First-principles data

amorphous In-Ga-Zn-O (In:Ga:Zn = 2:1:3), O atom (bonded to 1 In and 3 Zn; 3.21 Å from the defect) at an O vacancy (charge 0; the missing O was bonded to 1 In, 1 Ga and 2 Zn; nearest metals Ga at 1.7 Å, In at 1.9 Å, Zn at 2.0 Å, Zn at 2.6 Å and Ga at 2.8 Å) by LAK on r²SCAN geometries (remark: such values missed their lab check; a learned potential made the glass; it may ionize in a larger cell) → quadrupole coupling C_Q of ¹⁷O -3.16 MHz
tetragonal polymorph of ZrO2 (P42/nmc) with silicon replacing 6.25% of the host cations, clamped to the polar phase's (111) plane at +3% biaxial strain, in its own lowest orientation, one quasi-random Zr30Si2O64 cell by DFT-PBEsol (remark: the same calculation in r2SCAN+rVV10 missed its lab check; the tetragonal cell is distorted, and is tetragonal only on average) → mean static permittivity (at fixed strain) 30.2, static permittivity normal to the film (at fixed strain, with its fourfold axis at about 55° to the film's normal) 23.9, lowest principal static permittivity (at fixed strain) 22.0, middle principal static permittivity (at fixed strain) 27.8, highest principal static permittivity (at fixed strain) 40.7
gas-phase reaction TaBr5 + SiH4 → TaHBr4 + SiH3Br by ωB97M-V//PBE0-D3(BJ) (remark: not checked against measurements) → activation enthalpy at 298 K (one step, from separated reactants) 67.8 kJ/mol, Gibbs energy of activation at 298 K and 1 bar (one step, from separated reactants) 109 kJ/mol, Gibbs energy of activation at 500 K and 1 bar (one step, from separated reactants) 138 kJ/mol, Gibbs energy of activation at 700 K and 1 bar (one step, from separated reactants) 168 kJ/mol
ZrN (Fm-3m), Al_N, rich limits set by the pure elements or spontaneous vacancies, ignoring other compounds by optB86b-vdW on r²SCAN geometries (remark: not checked against measurements) → solution energy (Zr-rich, Al from bulk Al) 4.54 eV, solution energy (N-rich, Al from bulk Al) 7.36 eV